Calculated properties

Within DFT (r2SCAN), monoclinic FeNiPt (Cc) is found to have an average Bader charge of Fe of 0.72 e, an average Bader charge of Ni of 0.08 e and an average Bader charge of Pt of -0.81 e.
orthorhombic Ti4Cr2Ge5 (Ibam) was studied in DFT (r2SCAN), where its average Bader charge of Ti equals 1.23 e, its average Bader charge of Cr equals 0.53 e and its average Bader charge of Ge equals -1.20 e.
NaAg2TcCl8 (P2/m) was studied in r2SCAN+rVV10, where its average Bader charge of Na equals 0.88 e, its average Bader charge of Ag equals 0.73 e, its average Bader charge of Tc equals 1.72 e and its average Bader charge of Cl equals -0.51 e.
Within DFT (r2SCAN), orthorhombic CaY2Cu2AgIn3 (Amm2) is found to have an average Bader charge of Ca of 1.35 e, an average Bader charge of Y of 1.61 e, an average Bader charge of Cu of -1.12 e, an average Bader charge of Ag of -0.88 e and an average Bader charge of In of -0.48 e.
Within DFT (r2SCAN), orthorhombic Y2Zn3Sn3 (Pmmm) is found to have an average Bader charge of Y of 1.50 e, an average Bader charge of Zn of -0.33 e and an average Bader charge of Sn of -0.67 e.
rhombohedral Ca2NCl (R-3m) was studied in DFT (r2SCAN), where its average Bader charge of Ca equals 1.45 e, its average Bader charge of N equals -2.03 e and its average Bader charge of Cl equals -0.87 e.
Within r2SCAN+U, triclinic MnV(PO4)2F2 (P-1) is found to have an average Bader charge of Mn of 1.99 e, an average Bader charge of V of 2.54 e, an average Bader charge of P of 3.90 e, an average Bader charge of O of -1.38 e and an average Bader charge of F of -0.64 e.
monoclinic K2V(CO3)(PO4) (P21/m) was studied in r2SCAN+U, where its average Bader charge of K equals 0.88 e, its average Bader charge of V equals 2.01 e, its average Bader charge of C equals 2.37 e, its average Bader charge of P equals 3.88 e and its average Bader charge of O equals -1.43 e.
Within DFT (r2SCAN), tetragonal WPd12Sn3 (P4/mmm) is found to have an average Bader charge of W of 1.12 e, an average Bader charge of Pd of -0.30 e and an average Bader charge of Sn of 0.83 e.
Within DFT (r2SCAN), tetragonal RhRuTaO6 (P42nm) is found to have an average Bader charge of Rh of 1.51 e, an average Bader charge of Ru of 1.88 e, an average Bader charge of Ta of 3.02 e and an average Bader charge of O of -1.07 e.
triclinic C4H20N18O2 (P-1) was studied in r2SCAN+rVV10, where its average Bader charge of C equals 1.44 e, its average Bader charge of H equals 0.49 e, its average Bader charge of O equals -1.27 e and its average Bader charge of N equals -0.72 e.
Within DFT (r2SCAN), BaCr2O7 (C2/c) is found to have an average Bader charge of Ba of 1.73 e, an average Bader charge of Cr of 2.20 e and an average Bader charge of O of -0.87 e.
monoclinic C10H8Br2Cl2CuN2 (P21/c) was studied in r2SCAN+rVV10, where its average Bader charge of N equals -1.32 e, its average Bader charge of H equals 0.11 e, its average Bader charge of Cu equals 1.02 e, its average Bader charge of C equals 0.20 e, its average Bader charge of Br equals -0.01 e and its average Bader charge of Cl equals -0.63 e.
monoclinic Nb2Te3 (P21/m) was studied in DFT (r2SCAN), where its average Bader charge of Nb equals 1.07 e and its average Bader charge of Te equals -0.71 e.
Tl2GeAs2S6 (P-3) was studied in r2SCAN+rVV10, where its average Bader charge of Tl equals 0.65 e, its average Bader charge of Ge equals 1.39 e, its average Bader charge of As equals 0.81 e and its average Bader charge of S equals -0.72 e.
Mn4Ga2CN (P-3m1) was studied in DFT (r2SCAN), where its average Bader charge of Mn equals 0.92 e, its average Bader charge of Ga equals -0.34 e, its average Bader charge of C equals -1.38 e and its average Bader charge of N equals -1.59 e.
monoclinic PdRh2Se4 (C2/m) was studied in DFT (r2SCAN), where its average Bader charge of Pd equals 0.26 e, its average Bader charge of Rh equals 0.31 e and its average Bader charge of Se equals -0.22 e.
Within DFT (r2SCAN), monoclinic Ag8In2Sn (C2/m) is found to have an average Bader charge of Ag of -0.12 e, an average Bader charge of In of 0.35 e and an average Bader charge of Sn of 0.25 e.
monoclinic Zn2VIO7 (Pc) was studied in DFT (r2SCAN), where its average Bader charge of Zn equals 1.43 e, its average Bader charge of V equals 2.28 e, its average Bader charge of I equals 2.71 e and its average Bader charge of O equals -1.12 e.
Within DFT (r2SCAN), Ac2AuO2 (I4/mmm) is found to have an average Bader charge of Au of -1.31 e, an average Bader charge of Ac of 2.10 e and an average Bader charge of O of -1.44 e.
BaNi2Si (Pmmn) was studied in DFT (r2SCAN), where its average Bader charge of Ba equals 1.17 e, its average Bader charge of Ni equals -0.51 e and its average Bader charge of Si equals -0.15 e.
Within DFT (r2SCAN), W5NiIr4 (P4/mmm) is found to have an average Bader charge of W of 0.82 e, an average Bader charge of Ni of -0.49 e and an average Bader charge of Ir of -0.90 e.
Within DFT (r2SCAN), tetragonal SrFeAgP (P4/nmm) is found to have an average Bader charge of Sr of 1.38 e, an average Bader charge of Fe of 0.46 e, an average Bader charge of Ag of -0.48 e and an average Bader charge of P of -1.36 e.
Within DFT (r2SCAN), monoclinic Pd3AgBi (P21/m) is found to have an average Bader charge of Pd of -0.22 e, an average Bader charge of Ag of 0.08 e and an average Bader charge of Bi of 0.59 e.